Calculated properties

Q: What does Meep, on r2SCAN+U with the gap of HSE06 give for CuFe2V3O12 in P-1?
A: The wire-grid polarizer extinction ratio at 193 nm is 35.7 dB and the TM transmittance of the wire-grid polarizer at 193 nm is 29 %.